compound; system; functional; remark; result
a-InGaO (In:Ga = 1:1); "In atom (bonded to 5 O; 3.50 Å from the defect) at an O vacancy holding one H (charge +1; as H on metal; the missing O was bonded to 1 In and 3 Ga; nearest metals Ga at 1.8 Å, In at 2.0 Å, Ga at 2.5 Å, Ga at 2.7 Å and Ga at 3.0 Å)"; r2SCAN meta-GGA; "not checked against measurements; a learned potential made the glass; without the cell's charged background, about 0.2 eV higher per unit of positive charge; with the core hole its sign may differ"; "initial-state In 1s binding-energy shift (relative to its element's mean in the defect-free film) 0.31 eV; initial-state In 1s binding-energy shift (relative to the same atom without the defect) -0.02 eV"
amorphous In-Ga-Zn oxide (In:Ga:Zn = 3:1:2); "In atom (bonded to 6 O; 3.16 Å from the defect) at interstitial H (charge -1; as H on metal; nearest metals In at 1.8 Å, In at 2.1 Å, Zn at 2.6 Å, Ga at 3.1 Å and In at 3.2 Å)"; LAK on r²SCAN geometries; "such values missed their lab check, which had only other elements; a learned potential made the glass; usually not the lowest form at this charge"; quadrupole coupling C_Q of ¹¹⁵In 132 MHz
adsorbate-free Ru(0001); "O atom (in CO; bonded to C) of reacted RuCpEt(CO)2 (split into C8H10ORu (on Ru) and CO (on Ru)), coverage 0.99 per nm²"; PBEsol ΔSCF on r²SCAN+rVV10 geometries; "its lab check passed, but had no case like this; other products may be lower"; core-level O 1s binding energy (from the Fermi level, calibrated to one measured line) 530.34 eV
amorphous multicomponent oxide with In, Ga and Zn cations in a mole ratio of 1:1:2; O atom (bonded to 1 In and 2 Zn at 1.91 to 2.04 Å), defect-free, quenched sample 2; r²SCAN with semicore states; "such values missed their lab check; a learned potential made the glass"; quadrupole coupling C_Q of ¹⁷O -2.50 MHz